First-principles data

* amorphous InGaZnO4 with a low mass density of 5.24 g cm⁻³, Ga atom (bonded to 4 O; 2.78 Å from the defect) at an O vacancy (charge +2; the missing O was bonded to 1 In, 1 Ga and 1 Zn; nearest metals In at 2.3 Å, Zn at 2.4 Å, Ga at 2.8 Å, In at 3.1 Å and Ga at 3.4 Å): DFT-r2SCAN (remark: such values missed their lab check; a learned potential made the glass) C_Q(⁷¹Ga) 25.1 MHz, EFG tensor asymmetry 0.70